Compound & Case & Functional & Remark & Result \\
\hline
alpha-Bi2Se3 & point defect N_Se, site 6c at 0 0 0.21, in the growth that favours it most & r²SCAN+rVV10 with HSE06 band edges & further charges may be stable & midgap formation energy 3.02 eV \\
tetragonal SiS2 & point defect Si_i & HSE06 & further charges may be stable & E(4+/2+) - E_VBM 0.18 eV; E_CBM - E(4+/2+) 4.03 eV; E(2+/0) - E_VBM 2.08 eV; E_CBM - E(2+/0) 2.12 eV; E(0/1−) - E_VBM 2.62 eV; E_CBM - E(0/1−) 1.59 eV \\